Simulation summary

We ran r2SCAN meta-GGA on a (100)-oriented surface of YbMgGe (space group Pnma) (10.8 Å thick film) and found that its work function is 2.15 eV.